First-principles data

normal spinel MgAl2O4, C(O) defect / DFT-r2SCAN (remark: the spin is unsure; this charge state isn't settled) / local moment on the C atom (charge +3, in its PAW sphere): 0.41 μB / local moment on the C atom (charge +1, in its PAW sphere): 1.24 μB / local moment on the C atom (charge 0, in its PAW sphere): 0.79 μB / local moment on the C atom (charge -1, in its PAW sphere): 0.39 μB
Y3Al5O12 garnet, C(i) defect / DFT-r2SCAN (remark: the spin is unsure; a lower state may be missing) / local moment on the C atom (charge -1, in its PAW sphere): 0.30 μB